crystal	functional	remark	log10 of the site-normalized forward rate constant in s⁻¹ at unit coverages, 200 °C	log10 of the site-normalized forward rate constant in s⁻¹ at unit coverages, 300 °C	log10 of the site-normalized forward rate constant in s⁻¹ at unit coverages, 400 °C	log10 of the reverse rate coefficient in s⁻¹ per surface site at 300 °C, for unit coverages of the reacting species
the reaction MoCl5* + B* → MoCl4* + BCl* on Mo(110)	harmonic transition-state theory on rev-vdW-DF2	this method missed its lab check on barriers; a lower path, on which other bonds change too, may exist; only an estimate, as no saddle converged	6.0	7.3	8.2	0.8